cubic NbTa intermetallic in Pm-3m, no. 221
functional: GGA-PBE
bulk modulus: 188 GPa

Ga3AsSb2 in Imm2
functional: PET-MAD-S 1.6 (machine-learned potential)
bulk modulus: 53 GPa

zinc-blende SnGe
functional: SevenNet-0 (machine-learned potential)
bulk modulus: 41 GPa

Al2NP in P-4m2, on the lattice of Ga2NP
functional: PET-MAD-S 1.6 (machine-learned potential)
bulk modulus: 113 GPa

tetragonal MnCoAs (manganese cobalt arsenide) in P4/nmm, no. 129
functional: PET-OMat-S (machine-learned potential)
bulk modulus: 100 GPa

antiperovskite Sr3SnO
functional: r²SCAN
bulk modulus: 49 GPa

orthorhombic Sc2YN3 (scandium yttrium nitride) in Immm, no. 71
functional: PET-OMAD-S (machine-learned potential)
bulk modulus: 188 GPa

orthorhombic Cd2PbSnS4 (cadmium lead tin sulfide) in Cmmm, no. 65
functional: PET-OMAD-S (machine-learned potential)
bulk modulus: 64 GPa

orthorhombic TaV3O8 (tantalum vanadium oxide) in Cmmm, no. 65
functional: PET-OMat-S (machine-learned potential)
bulk modulus: 221 GPa

trigonal MnVP2 (manganese vanadium phosphide) in P-3m1, no. 164
functional: SevenNet-0 (machine-learned potential)
remark: doubtful: it relaxed to a cell whose proportions differ from the given one's by over 8%
bulk modulus: 145 GPa

monoclinic Cd4 S2 Se1 Te1 in Cm, no. 8
functional: SevenNet-l3i5 (machine-learned potential)
bulk modulus: 46 GPa

cubic MgZnGa4O8 (magnesium zinc gallium oxide) in F-43m, no. 216
functional: MACE-MPA-0 (machine-learned potential)
bulk modulus: 164 GPa

rhombohedral Ge1 S3 Sr1 in R32, no. 155
functional: MACE-MPA-0 (machine-learned potential)
bulk modulus: 52 GPa

rhombohedral Sc4InN5 (scandium indium nitride) in R-3m, no. 166
functional: PET-MAD-S 1.6 (machine-learned potential)
bulk modulus: 197 GPa

monoclinic As2 Cr1 K1 S7 in C2, no. 5
functional: SevenNet-0 (machine-learned potential)
bulk modulus: 15 GPa

monoclinic Al1 Ga1 In1 Sc1 Se6 in Cm, no. 8
functional: SevenNet-0 (machine-learned potential)
bulk modulus: 35 GPa